Simulation summary

HSE06+BSE run on PbCaF4 in I41/amd finished: binding energy of the lowest direct exciton = 1.223 eV, energy of the lowest bright exciton = 5.123 eV, refractive index at 589 nm with excitons = 1.813
HSE06+BSE run on AgPF4 in P4/mmm finished: binding energy of the lowest direct exciton = 0.521 eV
HSE06+BSE run on orthorhombic sodium carbide in #71 finished: binding energy of the lowest direct exciton = 1.563 eV, energy of the lowest bright exciton = 4.124 eV, refractive index at 589 nm with excitons = 1.829
HSE06+BSE run on Cs2TlCl3 in Immm, +1.5% biaxial strain in the (001) plane, other dimensions held finished: binding energy of the lowest direct exciton = 1.329 eV, energy of the lowest bright exciton = 3.790 eV, refractive index at 589 nm with excitons = 1.912
HSE06+BSE run on tetragonal strontium sulfate in #141 finished: binding energy of the lowest direct exciton = 1.200 eV, refractive index at 589 nm with excitons = 1.692 [lab value: SrSO4 (celestite, Pnma): refractive index 1.63 (at 589 nm)]
HSE06+BSE run on α-quartz SiO2 in P3221 finished: binding energy of the lowest direct exciton = 1.159 eV, refractive index at 589 nm with excitons = 1.607 [lab value: exciton binding energy 0.6 eV (α-quartz, single crystal, approximate, absorption edge minus first exciton peak), refractive index 1.55 (quartz, average index)]
HSE06+BSE run on rhombohedral Rb₂PbSe₂O₈ in #166, on the lattice of K2PbSe2O8 finished: binding energy of the lowest direct exciton = 1.666 eV, energy of the lowest bright exciton = 4.106 eV, refractive index at 589 nm with excitons = 1.923
HSE06+BSE run on Ta2O5 in Pmmn, -2% biaxial strain in the (001) plane finished: binding energy of the lowest direct exciton = 0.832 eV, refractive index at 589 nm with excitons = 2.170 [lab value: unstrained Ta2O5 (phase not stated): refractive index 2.24 (single crystal, at 514.5 nm)]
HSE06+BSE run on rhombohedral ScAsO₃ in #160 finished: binding energy of the lowest direct exciton = 0.907 eV, energy of the lowest bright exciton = 5.065 eV, refractive index at 589 nm with excitons = 2.157
HSE06+BSE run on K2BaMo2O8 in R-3m, -1% uniaxial strain along [1-100] finished: binding energy of the lowest direct exciton = 2.605 eV, energy of the lowest bright exciton = 3.738 eV, refractive index at 589 nm with excitons = 1.846
HSE06+BSE run on CsLaSe2O8 in P-3m1, on the lattice of CsLaS2O8 (remark: doubtful) finished: binding energy of the lowest direct exciton = 2.311 eV, energy of the lowest bright exciton = 4.017 eV, refractive index at 589 nm with excitons = 1.723
HSE06+BSE run on tetragonal CaHgF₄ in #123 finished: binding energy of the lowest direct exciton = 1.373 eV, refractive index at 589 nm with excitons = 1.720
HSE06+BSE run on orthorhombic boron monoselenide in #42 finished: binding energy of the lowest direct exciton = 0.321 eV, energy of the lowest bright exciton = 3.660 eV, refractive index at 589 nm with excitons = 2.770
HSE06+BSE run on rhombohedral Y₆WO₁₂ in #148 finished: binding energy of the lowest direct exciton = 1.069 eV, energy of the lowest bright exciton = 4.077 eV, refractive index at 589 nm with excitons = 2.163
HSE06+BSE run on monoclinic AlBN₂ in #8, +1% biaxial strain in the (100) plane, other dimensions held finished: binding energy of the lowest direct exciton = 0.386 eV, energy of the lowest bright exciton = 4.331 eV, refractive index at 589 nm with excitons = 2.338
HSE06+BSE run on hexagonal La2O3 in P-3m1, +3% uniaxial strain along [11-20] (remark: doubtful) finished: binding energy of the lowest direct exciton = 0.502 eV, energy of the lowest bright exciton = 4.952 eV, refractive index at 589 nm with excitons = 2.201 [lab value: unstrained La2O3 (P-3m1): refractive index 2.03 (at 589 nm, only one index listed)]